Simulation summary

[r2SCAN meta-GGA] Ca4MgAg3 (P4/mmm): Ag 4d orbital occupancy per atom = 9.9, occupied Ag 4d band centre relative to E_F = -4.89 eV
[r²SCAN+rVV10] vacancy-ordered double perovskite K2PdBr6: K 3p orbital occupancy per atom = 6.0, mean energy of the filled potassium 3p states measured from the valence band edge = -12.33 eV, Pd 4d orbital occupancy per atom = 8.5, mean energy of the filled palladium 4d states measured from the valence band edge = -3.63 eV, Br 4p orbital occupancy per atom = 5.4, mean energy of the filled bromine 4p states measured from the valence band edge = -1.68 eV
[r2SCAN meta-GGA] Ti3MnRh2Al3 (P-62m, No. 189): Al 3p orbital occupancy per atom = 2.4, occupied Al 3p band centre relative to E_F = -3.32 eV
[r2SCAN meta-GGA] LiYb4AuO8 (Cmmm, No. 65): Yb 5d orbital occupancy per atom = 1.2, mean energy of the filled ytterbium 5d states measured from the valence band edge = -3.18 eV, Yb 4f orbital occupancy per atom = 13.1, mean energy of the filled ytterbium 4f states measured from the valence band edge = -1.57 eV, Au 5d orbital occupancy per atom = 8.7, mean energy of the filled gold 5d states measured from the valence band edge = -4.98 eV
[r²SCAN+U] MgV3(P2O7)2 (P2_1/c, No. 14): V 3d orbital occupancy per atom = 3.5, mean energy of the filled vanadium 3d states measured from the valence band edge = -1.03 eV, P 3p orbital occupancy per atom = 1.0, mean energy of the filled phosphorus 3p states measured from the valence band edge = -8.06 eV, O 2p orbital occupancy per atom = 4.9, mean energy of the filled oxygen 2p states measured from the valence band edge = -5.92 eV
[r2SCAN meta-GGA] La3Sc2Sn3 (P63/mcm): Sn 5s orbital occupancy per atom = 1.4, occupied Sn 5s band centre relative to E_F = -7.15 eV, Sn 5p orbital occupancy per atom = 3.1, occupied Sn 5p band centre relative to E_F = -1.87 eV
[r2SCAN meta-GGA] Sc4Ru2PdGa (R-3m, No. 166): Sc 3d orbital occupancy per atom = 1.8, occupied Sc 3d band centre relative to E_F = -2.14 eV, Ru 4d orbital occupancy per atom = 7.5, occupied Ru 4d band centre relative to E_F = -2.04 eV, Pd 4d orbital occupancy per atom = 9.2, occupied Pd 4d band centre relative to E_F = -3.92 eV
[r2SCAN meta-GGA] Ti2Rh3Al (P-3m1, No. 164): Ti 3d orbital occupancy per atom = 2.7, occupied Ti 3d band centre relative to E_F = -2.86 eV, Rh 4d orbital occupancy per atom = 8.4, occupied Rh 4d band centre relative to E_F = -3.58 eV, Al 3p orbital occupancy per atom = 2.3, occupied Al 3p band centre relative to E_F = -4.10 eV